Calculations on the Al_{Ga}–Cd_{Ga} center in hexagonal GaN (net charge -1 e) with r²SCAN (remark: such values missed their lab check, which had only other elements) yield an initial-state Ga 2p BE shift vs. pristine bulk (one atom, 2.7 Å from defect center) of -0.48 eV, an initial-state Ga 2p BE shift vs. pristine bulk (one atom, 3.5 Å from defect center) of -0.27 eV, a Ga 2p ΔBE (initial state, defective minus perfect crystal, 4-atom average at 4.2 Å from the defect center) of -0.24 eV, an initial-state Ga 2p BE shift vs. pristine bulk (one atom, 4.3 Å from defect center) of -0.48 eV and an initial-state Ga 2p BE shift vs. pristine bulk (one atom, 4.8 Å from defect center) of -0.26 eV.
With r²SCAN+rVV10, we obtain for polar orthorhombic (Pca21) ZrO2 with uncompensated vacancies on 3.12% of the O sites ((001) film at +2% biaxial strain, Zr32O62 cell) a mean Bader net atomic charge on zirconium of 2.62 e.
With binary-encounter-Bethe (BEB) theory on G0W0 levels//ωB97X-D3(BJ), we obtain for gaseous AlBr3(CO) (name: tribromo(carbonyl)aluminium) (remark: not checked against measurements) a ⟨σ_ion v⟩ for Maxwellian electrons at kT_e = 2 eV of 5e-16 m³/s, a ⟨σ_ion v⟩ for Maxwellian electrons at kT_e = 3 eV of 4.4e-15 m³/s, a ⟨σ_ion v⟩ for Maxwellian electrons at kT_e = 5 eV of 2.8e-14 m³/s and a ⟨σ_ion v⟩ for Maxwellian electrons at kT_e = 10 eV of 1.4e-13 m³/s.
With harmonic transition-state theory on r²SCAN+rVV10//rev-vdW-DF2, we obtain for HCN* → CH* + N* on the Al-terminated NiAl(100) surface (remark: the same calculation in rev-vdW-DF2 missed its lab check on barriers) a decadic logarithm of the forward rate coefficient in s⁻¹ at 200 °C of -0.8, a decadic logarithm of the forward rate coefficient in s⁻¹ at 300 °C of 1.6, a decadic logarithm of the forward rate coefficient in s⁻¹ at 400 °C of 3.4, a log10 of the reverse rate constant in s⁻¹ at 300 °C, per site at unit coverages of -7.7 and a common logarithm of the reaction probability per molecule striking the surface from the gas at 300 °C of 0.0.
With GGA-PBEsol, we obtain for the band of the symmetric C-H stretch of CH3 bonded to Si (the higher in wavenumber of 2 such; one mode per cell) at the reacting site after the step O-H* + O-SiMe2(NMe2)* → (O)2SiMe2* + HNMe2 (earlier: SiMe2(NMe2)2 binds at O-H and loses NMe2 as HNMe2) on a-InGaZnO4 terminated by OH at an areal density of 6.9 nm⁻² (supercell cross-section 1.2 nm²) (remark: not checked against measurements; one small patch, and a learned potential made the glass; the product may have lower forms; rough, from few k-points) an in-plane IR intensity per cell (x + y) of 0.4 km/mol.
With harmonic transition-state theory on r²SCAN+rVV10//rev-vdW-DF2, we obtain for the step Co(c-CCHCHCHCH)(CO)2(ad) → Co(CO)2(ad) + c-CCHCHCHCH(ad) at the Al/Co-terminated (110) face of CoAl (remark: the same calculation in rev-vdW-DF2 missed its lab check on barriers; a ligand is bound by another atom than usual; the energy of spin polarization is rev-vdW-DF2's; no saddle, and the path may rise further; the slab's lower magnetic state isn't used) a log10 of the reverse rate constant in s⁻¹ at 300 °C, per site at unit coverages of 6.9.
With optB88-vdW//rev-vdW-DF2, we obtain for the reaction Ru(Me-amd)2(CO)2* → Ru(Me-amd)(CO)2* + Me-amd* on Al-terminated RuAl(100) precovered with 2.5 CH3 per nm² (1.61 nm² cell, Me-amd: N,N'-dimethylacetamidinate) (remark: the same calculation in rev-vdW-DF2 missed its lab check on clean surfaces' barriers; the barrier may be far too high, as the path may not begin at the reactant's lowest pose; any barrier to entering the layer is left out; DFT didn't follow the whole path) an apparent activation barrier, referenced to the gas-phase reactant of -2.20 eV.
With harmonic transition-state theory on r²SCAN+rVV10//rev-vdW-DF2, we obtain for the TiSi2(111) surface reaction Si2Cl6* → SiCl2SiCl3* + Cl* (C54 structure, Si-terminated slab, 13.2 at./nm² of preadsorbed F) (cell cross-section 1.36 nm^2) (remark: the same calculation in rev-vdW-DF2 missed its lab check on clean surfaces' barriers; the layer has a lower arrangement that the search missed; the surface itself rearranges; counts from the reactant's rearranged layer; the top may be too high, as its layer is in a higher form than the reactant's; the search may have missed a lower arrangement of the layer; may include a further rebuilding of the surface; the layer is metastable; the barrier may be too low, as DFT didn't follow the whole path; may be too fast, as any rise to the separated fragments isn't counted) a log10 γ (reaction probability per gas-phase collision with the surface, no blocking by the layer, 300 °C) of -11.5.
Calculations on a single Zr atom adsorbed at a close-packed step of V(110) with RPBE yield an energy change for attachment to the step from the lower terrace, relative to the terrace site of -0.854 eV.
With r²SCAN+rVV10, we obtain for a SrTiO3/CaTiO3 superlattice (perovskite structure, (110) orientation) (2/2 cation-plane stacking, zero stress, P-1 symmetry) (remark: not checked against measurements) a theoretical bandgap of 2.64 eV.
Calculations on Ir on Zr's site in ZrB2 (space group P6/mmm) with PBEsol on r²SCAN geometries (remark: not checked against measurements; may not be converged with the cell's size) yield a defect formation energy of dissolved Ir, chemical potentials fixed by bulk Ir and bulk Zr of 5.49 eV.
Calculations on palladium replacing one host atom in the outermost plane of the molybdenum (100) surface with rev-vdW-DF2 (remark: this method missed its lab check on pure metals) yield a substitutional energy of Pd at the Mo site (μ_Pd and μ_Mo from the pure solids) of -1.28 eV and an E_segr from a like site at 4.6 Å depth to this site (negative if exothermic) of -2.06 eV.